Calculated properties

When B₂Te₅ (space group I4/m, no. 87) is calculated with GGA-PBEsol, the elastic stiffness coefficient c13 is 10.24 GPa, the elastic stiffness coefficient c33 is 116.7 GPa, the elastic stiffness coefficient c44 is 20.87 GPa, the ν (Hill average) is 0.151, the isotropic aggregate VP is 3.154 km s⁻¹ and the S-wave velocity of the polycrystalline material is 2.022 km s⁻¹.

When MgCdZn2S4 (space group P3m1) is calculated with GGA-PBEsol, the elastic stiffness coefficient c13 is 45.23 GPa, the elastic stiffness coefficient c33 is 119.8 GPa and the elastic stiffness coefficient c44 is 19.50 GPa.

We ran GFN1-xTB (tight binding) on Mo₄S₃Se₄Te (space group P3m1, no. 156) (remark: doubtful: it relaxed to a cell whose proportions differ from the given one's by over 8%) and found that its elastic stiffness coefficient c13 is 14.03 GPa, its elastic stiffness coefficient c33 is 93.46 GPa and its elastic stiffness coefficient c44 is 7.81 GPa.

We ran GGA-PBE on LiAlC (space group P63/mmc) and found that its elastic stiffness coefficient c13 is 16.85 GPa, its elastic stiffness coefficient c33 is 44.93 GPa, its elastic stiffness coefficient c44 is 40.81 GPa, its ν (Hill average) is 0.227, its isotropic aggregate VP is 8.059 km s⁻¹ and its S-wave velocity of the polycrystalline material is 4.791 km s⁻¹.